DFT results

Pb$_{2}$SnSeTe$_{2}$(11$\bar{2}$0) surface (space group P3m1), 4.4 Å film | MS0 | theoretical smallest direct gap 1.391 eV
beta-U$_{2}$N$_{3}$(0001) surface, 11.3 Å film | rVV10 | density of states within about 0.2 eV of the Fermi level 1.013 states/eV per atom | spin polarisation near the Fermi level 97.98 % | largest spin moment on one atom 1.213 μB
LiInSe$_{2}$ (space group I4$_{1}$/amd), Se-site Te (TeSe), 1 in 16 | HSE06 | theoretical widest gap near the Fermi level 0.913 eV | theoretical gap between filled and empty levels 0.913 eV; vs lab value: undoped LiInSe2 (orthorhombic, Pna21): band gap = 2.86 eV (direct)
Ni$_{2}$AgSi(110) surface (space group P4/mmm), 3.9 Å film | r2SCAN | surface energy 1.5 J/m2
Cs2SnCl6 (space group P-3m1), neutral Cs interstitial, 27-atom cell, from the pure elements | r2SCAN+D3(BJ) (remark: doubtful: it includes the strain energy of another functional's geometry) | formation energy -1.3 eV
Cd$_{2}$Ta$_{2}$O$_{7}$ (space group C2/m) | r2SCAN | median energy of the optical transitions 8.488 eV
MgIn4Ga4 (space group I4/mmm), neutral In-on-Ga antisite, 27-atom cell | HISS | density of states within about 0.4 eV of the Fermi level 0.351 states/eV per atom
Sc$_{2}$CoGa (space group P4/mmm), Co-site Rh (RhCo), 1 in 8 | MACE-MPA-0 (machine-learned potential) | substitution energy -1.2 eV
Pd6CuAs (space group I4/mmm) | PBEsol | lowest optical phonon at the zone centre (negative if imaginary) 107.7 cm⁻¹
LaIrPdAs$_{2}$ (space group P4/nmm) | GAM | density of states within about 0.4 eV of the Fermi level 0.492 states/eV per atom
KInH (space group R-3m), (11-20) surface, 7.6 Å film | PBEsol | work function 2.7 eV
Mo4GaSe8 (space group F-43m), Fe substituting for Ga, 1 in 4 | r2SCAN+rVV10 | density of states within about 0.4 eV of the Fermi level 0.458 states/eV per atom | spin polarisation near the Fermi level -14.52 % | net spin moment of the cell 8.809 μB | largest spin moment on one atom 3.622 μB
half-Heusler ZrIrAs (space group F-43m) | r2SCAN | formation energy -1.1 eV/atom
MnSbTe (space group P3m1), ultrathin sheet, 1 layer | HSE06 | net magnetic moment 1.1 μB/atom
NiCu$_{5}$Al$_{2}$ (space group P4/mmm), neutral Ni antisite on the Cu site (NiCu) (next to 4 Al, 6 Cu and 2 Ni), 32-atom cell | PBEsol | density of states within about 0.4 eV of the Fermi level 0.398 states/eV per atom
Mg$_{4}$La$_{2}$IrCu (space group Amm2), neutral Mg-site vacancy (VMg) (next to 2 Cu, 1 Ir, 5 La and 4 Mg), 24-atom cell | HSE06 | density of states within about 0.4 eV of the Fermi level 0.513 states/eV per atom